DFT results

When a W atom (in F5W; bonded to 5 F, and to As of the surface) of the adsorbed product of the step WF6 → WF5* + F* on clean InAs(110) (coverage 0.64 per nm²) is calculated with r²SCAN on r²SCAN+rVV10 geometries (remark: the product may have lower forms), the net Bader charge of the tungsten atom in the ground state is 2.93 e.
We ran r²SCAN on r²SCAN+rVV10 geometries on a C atom (bonded to 3 H and N) of intact adsorbed MeNH2 on TiSi₂(001) (Strukturbericht C54, clean surface) (coverage 0.64 per nm²) (remark: the thin slab distorts; the surface is metastable, as it has a lower form) and found that its net Bader charge of the carbon atom in the ground state is 0.30 e, its QTAIM charge of C in the presence of the core hole, including the hole's charge is -0.82 e and its adsorbate Bader electron gain in the core-hole state (overstates charge transfer) is 0.40.
When cleavage through a sheet of Bi on N sites in the (10-10) plane of AlN (P63mc) (wurtzite structure, 1.62 Bi per nm² or 1 per 4 primitive cells of the plane, neutral cell, cut between atomic planes 1.79 Å apart, with Al and N outermost on both sides) is calculated with r²SCAN (remark: not checked against measurements), the change in work of separation per Bi solute atom vs. the undoped crystal, without surface relaxation is -4.15 eV, the ideal cleavage strength (rigid separation) is 38.4 GPa and the peak traction change Δσ_max/σ_max,0 relative to the pure crystal is -13.7 %.
When the band of the rock of CH3 bonded to Si (the 2nd highest in wavenumber of 3 such; one mode per cell) at the reacting site after the step O-H* + O-SiMe2(NMe2)* → (O)2SiMe2* + HNMe2 (earlier: SiMe2(NMe2)2 binds at O-H and loses NMe2 as HNMe2) on a-SiO₂ (4.1 OH/nm²) (1.5 nm² cell) is calculated with r²SCAN+rVV10 (remark: one small patch, and a learned potential made the glass; the product may have lower forms), the participation of the named motion in the band is 68 %.